Simulation summary

1. Hf3TiO8 in P-43m: PBEsol static dielectric constant ε_0 31
2. ordered Ga0.5Al0.5P in P3m1: PBE static dielectric constant ε_0 12
3. AlLaO3 in I4/mcm: PBE static dielectric constant ε_0 30; vs lab value: AlLaO3 (R-3c): static permittivity 24 (single crystal, 300 K, at 10 GHz)
4. Al2ZnO4 spinel in Fd-3m, biaxially strained by +3% in the (001) plane, cell otherwise fixed: PBE static dielectric constant ε_0 11; vs lab value: unstrained Al2ZnO4 (Fd-3m): static permittivity 8.5 (ceramic, at 12.3 GHz)
5. ordered Sc0.5Ga0.5N in P3m1, biaxially strained by +4.5% in the (11-20) plane, cell otherwise fixed: PBEsol static dielectric constant ε_0 15
6. rock-salt CaS in Fm-3m, +1.5% biaxial strain in the (001) plane: PBE static dielectric constant ε_0 13; vs lab value: unstrained CaS (Fm-3m): static permittivity 9.3
7. ideal beta-cristobalite GeO2 in Fd-3m: PBEsol static dielectric constant ε_0 6; vs lab value: GeO2 (phase not stated): static permittivity 7.44 (in the basal plane, 298 K, infrared)
8. ordered Mg0.5Zn0.5O in R3m, biaxially strained by -1.2% in the (0001) plane: r2SCAN+D3(BJ)-ATM static dielectric constant ε_0 7